S-vacancy–2H complex near the interface of an amorphous HfO2 overlayer on monolayer WS2, 1L-WS2 side of interface 1, defect-interface separation 1.5 Å; HISS (remark: one site in one model; one charge is only metastable; the same calculation in HSE06 missed its lab check); thermodynamic charge transition level ε(-1/-2) relative to the valence band maximum of monolayer WS2: 2.42 eV